At the PBEsol level, monoclinic AlMg5 (P2/m) shows an Al-site bond length averaged over the 12 nearest neighbours of 3.059 angstrom.

At the PBEsol level, monoclinic Ag3AlCo2 (P2/m) shows an Al-site bond length averaged over the 12 nearest neighbours of 2.671 angstrom.